Calculated properties

We ran PBEsol+DMFT on CoTa7 (No. 229) and found that its largest lasting moment of a d shell in the paramagnet is 0.306 μB, its largest instantaneous moment of a d shell is 1.546 μB and its mass enhancement of the quasiparticles is 1.101.
We ran PBEsol+DMFT on Cu3BaO4 (No. 223) and found that its largest lasting moment of a d shell in the paramagnet is 0.845 μB and its largest instantaneous moment of a d shell is 0.942 μB.
When Ti3RuCoCu (I4/mmm) (+0.75% biaxial strain in the (001) plane) is calculated with PBEsol+DMFT, the largest lasting moment of a d shell in the paramagnet is 0.532 μB, the largest instantaneous moment of a d shell is 1.636 μB and the mass enhancement of the quasiparticles is 1.473.
When V2Cu2Se3S3 (No. 6) is calculated with PBEsol+DMFT, the largest lasting moment of a d shell in the paramagnet is 0.375 μB, the largest instantaneous moment of a d shell is 1.855 μB and the mass enhancement of the quasiparticles is 1.238.
When SnFe2Sr3O9 (No. 164) is calculated with PBEsol+DMFT, the largest lasting moment of a d shell in the paramagnet is 3.761 μB and the largest instantaneous moment of a d shell is 3.921 μB.
When AlZnNb4C2 (No. 187) is calculated with PBEsol+DMFT, the largest lasting moment of a d shell in the paramagnet is 0.114 μB, the largest instantaneous moment of a d shell is 1.706 μB and the mass enhancement of the quasiparticles is 1.086.
When Fe2SrBaO6 (No. 123) is calculated with PBEsol+DMFT, the largest lasting moment of a d shell in the paramagnet is 3.762 μB and the largest instantaneous moment of a d shell is 3.923 μB.
When VSTe (No. 24) is calculated with PBEsol+DMFT, the largest lasting moment of a d shell in the paramagnet is 1.046 μB, the largest instantaneous moment of a d shell is 2.030 μB and the mass enhancement of the quasiparticles is 2.155.
We ran PBEsol+DMFT on Pd2La3O7 (No. 139) and found that its largest lasting moment of a d shell in the paramagnet is 0.229 μB, its largest instantaneous moment of a d shell is 1.147 μB and its mass enhancement of the quasiparticles is 1.431.
We ran PBEsol+DMFT on InFe3 (No. 223) and found that its largest lasting moment of a d shell in the paramagnet is 2.096 μB and its largest instantaneous moment of a d shell is 2.503 μB.
We ran PBEsol+DMFT on RhSn4 (P3121) and found that its largest lasting moment of a d shell in the paramagnet is 0.027 μB, its largest instantaneous moment of a d shell is 1.150 μB and its mass enhancement of the quasiparticles is 1.020.
We ran PBEsol+DMFT on NiRhSi3Ge (No. 11) and found that its largest lasting moment of a d shell in the paramagnet is 0.044 μB, its largest instantaneous moment of a d shell is 1.127 μB and its mass enhancement of the quasiparticles is 1.037.
When CoHf6Se2 (No. 189) is calculated with PBEsol+DMFT, the largest lasting moment of a d shell in the paramagnet is 0.087 μB, the largest instantaneous moment of a d shell is 1.439 μB and the mass enhancement of the quasiparticles is 1.044.
We ran PBEsol+DMFT on Co6NiGe (No. 187) and found that its largest lasting moment of a d shell in the paramagnet is 0.648 μB, its largest instantaneous moment of a d shell is 1.551 μB and its mass enhancement of the quasiparticles is 2.039.
When Ni2Co2Fe (No. 160) ((0001) biaxial strain, ε = +0.75%) is calculated with PBEsol+DMFT, the largest lasting moment of a d shell in the paramagnet is 1.609 μB, the largest instantaneous moment of a d shell is 2.303 μB and the mass enhancement of the quasiparticles is 2.499.
When Ni2Ag2TeO6 (No. 12) is calculated with PBEsol+DMFT, the largest lasting moment of a d shell in the paramagnet is 1.863 μB and the largest instantaneous moment of a d shell is 1.904 μB.
When MoPt3 (Pm-3m) (+1.5% biaxial strain in the (001) plane, other dimensions held) is calculated with PBEsol+DMFT, the largest lasting moment of a d shell in the paramagnet is 0.849 μB, the largest instantaneous moment of a d shell is 2.004 μB and the mass enhancement of the quasiparticles is 1.415.
We ran PBEsol+DMFT on Ni2Fe3 (No. 164) and found that its largest lasting moment of a d shell in the paramagnet is 2.453 μB and its largest instantaneous moment of a d shell is 2.713 μB.
We ran PBEsol+DMFT on Co4SrBaP8 (No. 123) ((001) biaxial strain, ε = +1%) and found that its largest lasting moment of a d shell in the paramagnet is 0.187 μB, its largest instantaneous moment of a d shell is 1.361 μB and its mass enhancement of the quasiparticles is 1.286.
When WMoSi3C5 (R3m) (-1.5% biaxial strain in the (0001) plane) is calculated with PBEsol+DMFT, the largest lasting moment of a d shell in the paramagnet is 0.138 μB, the largest instantaneous moment of a d shell is 1.735 μB and the mass enhancement of the quasiparticles is 1.046.
When Ni5PtFeMn (No. 38) is calculated with PBEsol+DMFT, the largest lasting moment of a d shell in the paramagnet is 3.519 μB and the largest instantaneous moment of a d shell is 3.686 μB.
When BaZrPd2Sb2 (P-3m1) is calculated with PBEsol+DMFT, the largest lasting moment of a d shell in the paramagnet is 0.000 μB, the largest instantaneous moment of a d shell is 0.691 μB and the mass enhancement of the quasiparticles is 1.007.
We ran PBEsol+DMFT on TiNb3S4Se4 (P3m1) (at 6 GPa) and found that its largest lasting moment of a d shell in the paramagnet is 0.248 μB, its largest instantaneous moment of a d shell is 1.699 μB and its mass enhancement of the quasiparticles is 1.151.
When Ni2Se3 (No. 148) ((0001) biaxial strain, ε = -0.5%) is calculated with PBEsol+DMFT, the largest lasting moment of a d shell in the paramagnet is 0.142 μB, the largest instantaneous moment of a d shell is 1.088 μB and the mass enhancement of the quasiparticles is 1.241.